When an O atom (bonded to 3 In and 1 Zn; 3.32 Å from the defect) at an O vacancy (charge +2; the missing O was bonded to 3 In and 1 Ga; nearest metals In at 2.2 Å, In at 2.3 Å, In at 2.4 Å, Ga at 2.4 Å and In at 3.1 Å) in In-Ga-Zn oxide (amorphous, 4:1:1 metal atomic ratio) is calculated with LAK on r2SCAN geometries (remark: such values missed their lab check; a learned potential made the glass), the quadrupole coupling C_Q of ¹⁷O is 2.65 MHz.